Simulation summary

1. trigonal yttrium oxyfluoride, Ti_Y defect: hybrid DFT (HSE06) (remark: less sure for a partly filled d or f shell; the host's gap may be too narrow; this method missed its lab check) transition level above valence band (+1/0) 4.08 eV, transition level below conduction band (+1/0) 2.55 eV, transition level above valence band (0/-1) 5.11 eV, transition level below conduction band (0/-1) 1.52 eV
2. HfZrO4 in Pc, Ge on Hf's site, an ordered alloy, in its lowest form at each charge: DFT (r2SCAN) (remark: not checked against measurements) transition level above valence band (+1/0) 0.05 eV, pressure coefficient of the transition level's height above the valence band (+1/0) -4 meV/GPa, pressure coefficient of the transition level's depth below the conduction band (+1/0) 17 meV/GPa
3. S substituting for Zr in free-standing monolayer 1T-ZrS2: r2SCAN+rVV10 (remark: the carrier is lower when delocalised; one charge is never the lowest in HSE06 (negative U); an unsure charge correction; such values missed their lab check) transition level above valence band (+2/+1) 0.30 eV, transition level below conduction band (+2/+1) 1.23 eV, transition level relative to the vacuum level (+2/+1) -6.50 eV
4. α-aluminum oxide in R-3c, Re_Al defect: G₀W₀@r2SCAN + r2SCAN relaxation energies (remark: spin-orbit coupling matters here, and is left out; less sure for a partly filled d or f shell; the host's gap may be too narrow; not converged with the cell's size; not checked against measurements) transition level above valence band (-1/-2) 7.94 eV